A substitutional antimony impurity at the nitrogen site in wurtzite aluminum nitride (P6_3mc, #186) (charge +2, spin 1, about Cs symmetry, nucleus: N with 4 Al at 1.87 to 1.91 Å, 2.99 Å from the atom with the most spin, mean of 2 alike) was studied in HSE06, where its l = 1 component of the spin population in the atom's PAW sphere equals 0.080 electrons.
The scandium-scandium pair (Sc_Mg–Sc_Mg) in B1 magnesium oxide (charge-state-specific ground-state geometry) was studied in HSE06 (remark: not checked against measurements), where its (0/+) level relative to the valence band maximum equals 6.05 eV, its linear pressure coefficient of ε(+1/0) − E_VBM equals 8 meV/GPa and its d(EC − ET)/dp, +1/0 level equals 57 meV/GPa.
Within ωB97M-V//ωB97X-D3(BJ), the gas-phase reaction SiHCl(CH3)2 + HCl → SiHCl2CH3 + CH4 is found to have an Eckart-barrier tunneling enhancement factor at the highest saddle point at 100 °C of 1.2, an Eckart-barrier tunneling enhancement factor at the highest saddle point at 200 °C of 1.1, an Eckart-barrier tunneling enhancement factor at the highest saddle point at 300 °C of 1.1 and an Eckart-barrier tunneling enhancement factor at the highest saddle point at 400 °C of 1.
An In atom (bonded to 5 O; 3.94 Å from the defect) at interstitial H (charge -1; as H on metal; nearest metals Zn at 1.6 Å, Zn at 1.8 Å, Zn at 2.2 Å, Zn at 3.3 Å and Zn at 3.3 Å) in a-In-Zn-O (cation ratio In:Zn = 1:5) was studied in r2SCAN (remark: such values missed their lab check, which had only other elements; a learned potential made the glass; usually not the lowest form at this charge; includes a lasting rearrangement of the glass), where its C_Q(¹¹⁵In) equals 331 MHz and its quadrupole asymmetry parameter η equals 0.65.
The reaction GaMe3 → GaMe2* + Me* (dissociative adsorption) on bare α-quartz SiO2(0001), closed by siloxane bridges (1.44 nm² cell) was studied in HSE06-D3(BJ)//r²SCAN+rVV10 (remark: not checked against measurements), where its adsorption energy E_ads of the reactant (negative = exothermic) equals -0.56 eV.
Within PBEsol, an interstitial sulfur atom in cubic yttrium oxide (at the energy minimum of the migration path) (remark: not checked against measurements) is found to have a lowest principal value of the force dipole tensor at defect charge q = +2, Fermi level at the top of the valence band (positive when it dilates the crystal) of 7.5 eV, a middle principal elastic dipole moment at charge +2, Fermi level at VBM (sign convention: positive expands the crystal) of 16.5 eV and an elastic dipole tensor, max. principal value (q = +2, EF at VBM, > 0 for expansion) of 17.9 eV.
Within r²SCAN with a full core hole, a hydroxyl's O at interstitial H (charge +1) in amorphous In-Ga-Zn oxide (In:Ga:Zn = 1:3:6) (remark: such values missed their lab check; a learned potential made the glass; some sites aren't minima in HSE06; some sites include a lasting rearrangement of the glass) is found to have a mean shift of the O K-edge absorption onset relative to the same atom in the defect-free structure (31 sites) of 1.79 eV, a lowest value over 31 sites of the oxygen K-edge X-ray absorption onset shift, referenced to the same atom without the defect of 0.83 eV, an O K-edge absorption onset shift relative to the same atom without the defect, maximum over 31 sites of 2.34 eV, a 1σ spread in the O K-edge onset shift across 31 sites of 0.37 eV, an O K-edge onset shift relative to the same atom without the defect, averaged over the 7 sites bonded to 1 Ga and 1 Zn of 1.64 eV and an O K-edge onset shift relative to the same atom without the defect, averaged over the 3 sites bonded to 1 Ga and 2 Zn of 1.79 eV.
Within HSE06 on r²SCAN geometries, an O atom (bonded to 3 Ga; 3.19 Å from the defect) at an O vacancy (charge 0; the missing O was bonded to 3 Ga; nearest metals Ga at 1.5 Å, Ga at 1.7 Å, Ga at 1.9 Å, Ga at 3.6 Å and Ga at 3.6 Å) in a-In-Ga-O (cation ratio In:Ga = 1:5) (remark: such values missed their lab check; a learned potential made the glass) is found to have a ¹⁷O quadrupolar coupling constant C_Q of 6.21 MHz.
a Ge dangling bond back-bonded to three Ge atoms near the GeO2/Ge(110) interface (0.9 Å from interface 1 on the Ge side) was studied in TASK (remark: one site in one model; shallow levels aren't counted), where its stable charge state throughout the Ge band gap equals -1 e.
Within rev-vdW-DF2 + harmonic transition-state theory, inward diffusion of N at the Al-terminated Al3Ta(110) surface (the most weakly bound atom of an adsorbed layer of 4.3 N atoms/nm² (3 per cell), with the others left on the surface, from its most stable site on the surface to that up to 2.15 Å deep) (remark: not checked against measurements) is found to have a base-10 logarithm of the rate constant in s⁻¹ at 200 °C of 0.6, a base-10 logarithm of the rate constant in s⁻¹ at 300 °C of 2.8 and a base-10 logarithm of the rate constant in s⁻¹ at 400 °C of 4.3.
The band of the Zr-O stretch of O bonded to Mo and three Zr (mixed with the Mo-O stretch of O bonded to Mo and three Zr; Zr-O stretch of O bonded to Mo and Zr; one mode per cell) at the reacting site after the step O-H* + MoO2Cl2 → O-MoO2Cl* + HCl on hydroxylated monoclinic ZrO2(-111), with 4.5 bridging OH per nm² (1.3 nm² cell) was studied in r²SCAN+rVV10 (remark: the product may have lower forms; less sure, as it couples to atoms that were held), where its portion of the band attributable to the stated motion equals 37 %.
Within rev-vdW-DF2 on r²SCAN+rVV10 geometries, the reaction Sn-O + HF → Sn-F + H-O of one molecule with one Sn-O bond in amorphous ZnSnO3 (lowest found in a search over such bonds) (remark: the same calculation in r2SCAN+rVV10 missed its lab check on reaction energies; a learned potential made the glass; the search is unsure in glasses with a metal; the attacked bond doesn't fully break) is found to have an energy of reaction from the separated gas molecule and glass, negative when energetically favored of -0.70 eV.
The reaction PH3(g) → PH2* + H* (dissociative adsorption; PH2 goes to the In rest atom and H to the In adatom) at an adatom and the nearest rest atom (bare In and bare In) on clean InN(0001)-2×2 with In adatoms (1.30 nm² cell) was studied in r²SCAN+rVV10 (remark: not checked against measurements; its electronic state is in doubt; the surface has already gained unpaired spins), where its E_ads before reaction (negative = bound) equals -1.02 eV.
Be on Ga's site next to interstitial Be in wurtzite GaN (P63mc) (charge +1, atom: Be with 3 N at 1.59 to 1.77 Å and 1 Be at 1.90 Å, part of the defect) was studied in PBEsol ΔSCF on r²SCAN geometries (remark: such values missed their lab check, which had only other elements), where its Be 1s BE shift referenced to the beryllium-on-gallium defect with charge -1 equals 1.49 eV.
Within r2SCAN, a Si dangling bond (backed by three Si, a centre of the Pb family) near the interface of SiO2 on Si0.75Ge0.25(110) strained to the silicon lattice (0.7 Å into the Si0.75Ge0.25 from interface 2, total charge 0, reaction: Si-H → H in one of that atom's back bonds) (remark: one path at one site in one model; the same calculation in HSE06 missed its lab check) is found to have a barrier for the forward reaction of 1.92 eV.
Lu2Ni2In (Cmmm) ((100) top surface, current along [001], single crystal with fully diffuse surfaces, with the a axis shorter than b) was studied in r²SCAN + a Boltzmann size-effect model (remark: not checked against measurements; its bulk resistivity comes from a calculation that missed its lab check), where its 295 K resistivity of a 5 nm-thick film equals 17.2 μΩ cm, its 295 K resistivity of a 10 nm-thick film equals 15.0 μΩ cm and its 295 K resistivity of a 20 nm-thick film equals 13.7 μΩ cm.